Computed values

Formula	System	Functional	net spin magnetisation per cell [μ_B]	Maximum local spin moment [μ_B]
alpha-lead(II) oxide	Ag atom occupying a Pb lattice site (Ag_Pb), doped with 6.25% silver	r2SCAN+D3(BJ)	1	0.406